Computed values

amorphous InGaZnO4 (cooled at 270 K/ps), O atom (neighbours Ga at 1.84 Å (which has 4 O), Ga at 1.92 Å (4 O), In at 2.24 Å (5 O), In at 2.46 Å (6 O); 3.13 Å from the defect) at an O vacancy (charge +2; the missing O was bonded to 1 In, 1 Ga and 1 Zn; nearest metals Zn at 1.7 Å, In at 2.1 Å, Ga at 2.9 Å, Zn at 3.2 Å and Zn at 3.5 Å), 1 eV broadening, energy scale calibrated to ZnO's measured peak; r2SCAN with half a core hole (remark: not checked against measurements; a learned potential made the glass; includes a lasting rearrangement of the glass); X-ray absorption cross-section σ at O K-edge peak 1 of 2 1.12 Mb; O K-edge absorption cross section at the 2nd of 2 peaks 1.02 Mb
glassy GeO2, reaction Ge-O + H2O → Ge-OH + H-O of one molecule with one Ge-O bond, one bond chosen as representative, 1.76 Å long, coordination 4 O at the attacked Ge and 2 Ge at the leaving O, angle at that O 126°; transition-state theory on r2SCAN+rVV10 (remark: not checked against measurements; a learned potential made the glass; other bonds change too; may be several orders of magnitude too high; the highest of 2 saddles; no tunnelling or back reaction); log10(r/s⁻¹) for the per-bond rate r at 25 °C and an equilibrium gas pressure of 1 bar -9.9
the gas-phase abstraction ZrF4 + SiH3 → ZrF3 + SiH3F; transition-state theory with Eckart tunneling on PW6B95-D3(BJ)//ωB97X-D3(BJ) (remark: not checked against measurements); log10 rate constant (cm3 molecule-1 s-1, 100 °C, high-P limit) -17.0; log10 rate constant (cm3 molecule-1 s-1, 200 °C, high-P limit) -16.1; log10 rate constant (cm3 molecule-1 s-1, 300 °C, high-P limit) -15.4; log10 rate constant (cm3 molecule-1 s-1, 400 °C, high-P limit) -15.0
gaseous ScH3, name: scandium trihydride; ωB97M-V//ωB97X-D3(BJ); Sc 3d contribution to the orbital occupied by the extra electron at the optimized anion geometry 64 %; Sc 4s contribution to the orbital occupied by the extra electron at the optimized anion geometry 19 %; portion of the geometry-optimised anion's extra-electron orbital falling outside the shells occupied in the free atoms 17 %; excess-electron orbital RMS radius (optimised anion) 1.7 Å
amorphous Al2O3 with 7.2 OH per nm², reaction C6H5S* + H* → PhSH at a full inhibitor layer of benzenethiol (bound by PhSH + OH* → C6H5S* + H2O; 2.7 per nm²), 1.11 nm² cell; optB88-vdW//r2SCAN+rVV10 (remark: r2SCAN+rVV10 missed its lab check on layers' densities and losses; one patch of a glass that a learned potential made; other bonds change too; the reference surface relaxed to a lower form; the slab has a lower form); reaction energy including product desorption 0.67 eV; desorption energy E_des of the gas-phase product 0.91 eV
gaseous Mo(MeCp)(CO)2(NO), name: dicarbonyl(methylcyclopentadienyl)(nitrosyl)molybdenum; ωB97M-V//ωB97X-D3(BJ); N 2p contribution to the orbital occupied by the extra electron at the optimized anion geometry 38 %; O 2p contribution to the orbital occupied by the extra electron at the optimized anion geometry 29 %; Mo 4d contribution to the orbital occupied by the extra electron at the optimized anion geometry 14 %; C 2p contribution to the orbital occupied by the extra electron at the optimized anion geometry 14 %; excess-electron orbital RMS radius (optimised anion) 2.0 Å
Rh(acac)(CO)2 adsorbed on Rh(111) precovered with 10.2 H per nm², 1.57 nm² cell, acac: acetylacetonate; rev-vdW-DF2; adsorbate net charge from Bader charge analysis -0.21 e; work function shift upon adsorption -0.48 eV; highest unscaled harmonic adsorbate frequency ω_max 3058 cm-1
2-atom tantalum nucleus on the clean GaN(10-10) surface, most stable configuration found, no reaction with the surface; HSE06+D3(BJ)//r2SCAN+rVV10 (remark: the same calculation in r2SCAN+rVV10 missed its lab check; rests on an intact structure that is metastable against reacting with the surface); energy per atom to break the cluster up completely into isolated adatoms on the surface -0.25 eV; energy to remove one atom from the cluster as an isolated adatom -0.50 eV; per-atom atomisation energy of the adsorbed cluster into gas-phase atoms, leaving the clean slab 5.65 eV
the gas-phase reaction Mo(acac)3 → Mo(acac)2(CH3) + CH3C(O)CHCO, acac: acetylacetonate; transition-state theory on ωB97M(2)//PBE0-D3(BJ) with Lindemann falloff (remark: the same calculation in ωB97M-V missed its lab check on main-group rates; the saddle lies below the separated products; a bond opens before this saddle, over an unknown barrier); log10 of the upper limit to the rate constant in s⁻¹ at 300 °C in 100 Pa of N2 -10.4
otherwise H-passivated 4H-SiC(0001) surface with bilayer-high steps, reaction SiH3* + H* → SiH2* + H2(g) (elimination from an adsorbed fragment; the group's H leaves with the other site's H, and its Si atom bonds to that site) at two neighbouring atoms of a step's edge (C-SiH3 and C-H), lateral cell area of 2.62 nm²; r2SCAN+rVV10; zero-point-energy correction to the energy barrier from the initial state of the path -0.15 eV; ZPE correction to the reaction energy, with separated products as the final state -0.25 eV
indium zinc oxide (amorphous, 1 In per 3 Zn), In atom (with a share of the trapped electrons; neighbours O at 2.20, 2.28, 2.29 and 2.31 Å; nearest metal Zn at 2.73 Å; 1.7 Å from the defect) at an O vacancy holding one H (charge -1; as H on metal; the missing O was bonded to 3 In and 1 Zn; nearest metals In at 1.7 Å, Zn at 2.0 Å, Zn at 2.2 Å, Zn at 2.7 Å and Zn at 3.0 Å); HSE06 on r2SCAN geometries (remark: such values missed their lab check, which had only other elements; a learned potential made the glass; it may ionize in a larger cell; metals trap two of the electrons, and in HSE06 such forms are almost never as stable as charge +1); ¹¹⁵In NMR quadrupolar coupling parameter C_Q -219 MHz; ηQ 0.53
SnO2 (P42/mnm) doped on the Sn site at an atomic ratio Ta/(Ta+Sn) of 6.25% (1.7×10²¹ cm⁻³), neutral dopants in a periodic supercell, undoped r2SCAN lattice parameters; DFT-r2SCAN (remark: not checked against measurements); average linear lattice strain if the cell were allowed to relax 0.293 %; stress-free strain along c 0.265 %; basal-plane strain upon cell relaxation 0.307 %; relative change in lattice parameter per unit dopant concentration 1.70 Å³; calculated change in Eg due only to the lattice strain from the dopants -0.101 eV
AlH2(CF3COCHCOCF3) adsorbate on the (111) facet of Cu, hfac: hexafluoroacetylacetonate; detailed balance with unit sticking on rev-vdW-DF2 (remark: this method missed its lab check on binding energies; a bond is so stretched that an adsorbate may be little more than its pieces); log10 of the rate constant for desorption in s⁻¹ at 200 °C 3.3; log10 of the rate constant for desorption in s⁻¹ at 300 °C 5.9; log10 of the rate constant for desorption in s⁻¹ at 400 °C 7.6
single Ta atom adsorbed on clean AlN(10-10); DFT-PBEsol (remark: the same calculation in r2SCAN+rVV10 missed its lab check on metal adatoms); energy of adsorption from the free atom (negative for stable adsorption) -5.323 eV
pristine RuAl(110), surface Ru atom (bonded to 6 Al and 4 Ru, and to Ti of the adsorbate; 0.1 Å below the adsorbate-free surface's top heavy atom) beside reacted TiCl4 (split into Cl3Ti (on Al and Ru) and Cl (on Al and Ru)), coverage = 1.00/nm2; r2SCAN ΔSCF on r2SCAN+rVV10 geometries (remark: its lab check passed, but had no case like this; its calibration, in a metal, may not carry over; other products may be lower); Ru 3d5/2 XPS peak position on a Fermi-referenced binding-energy scale calibrated with one measured line 279.13 eV
gallium zinc oxide (amorphous, 2 Ga per 1 Zn), Ga atom (bonded to 4 O; 2.39 Å from the defect) at an O vacancy holding one H (charge -1; as H on metal; the missing O was bonded to 3 Ga; nearest metals Ga at 1.8 Å, Ga at 2.4 Å, Ga at 2.5 Å, Ga at 2.6 Å and Zn at 3.0 Å); DFT-r2SCAN (remark: not checked against measurements; a learned potential made the glass; metals trap two of the electrons, and in HSE06 such forms are almost never as stable as charge +1; without the cell's charged background, about 0.2 eV higher per unit of positive charge; with the core hole its sign may differ); Ga 1s binding energy shift without final-state effects, relative to the Ga average in the defect-free film -0.58 eV; initial-state ΔBE(Ga 1s) vs. the same atom without the defect -0.23 eV